DFT results

With LAK, we obtain for substitutional Se on the Br site (Se_Br) in Be2YN2Br [P-6m2] (1 out of 4) (remark: doubtful: it includes the strain energy of another functional's geometry) a ΔE_sub of 1.35 eV. With HSE06@PBE, we obtain for Ga3As2Sb(100) surface [Imm2] (4.1 Å slab) an E_vac − E_CBM of 3.41 eV. With DFT (r2SCAN), we obtain for Ga4P2AsSb [Amm2] a cell parameter a of 4.010 angstrom, a b-axis lattice constant of 8.032 angstrom and a cell length c of 11.37 angstrom. With PBE+D3(BJ), we obtain for Mg3ZnS4(11-20) surface [P-6m2] (10.6 Å slab) a VBM depth below vacuum of 5.76 eV.